rev-vdW-DF2//r2SCAN+rVV10 run on clean Mo(110) surface after uptake of 10.7 Br atoms/nm², removal of one surface atom as MoBr5(g), surface area of 0.84 nm² per cell (remark: not checked against measurements; an upper bound) finished: removal energy at the easiest site found, with any ligands taken from the surface = 4.91 eV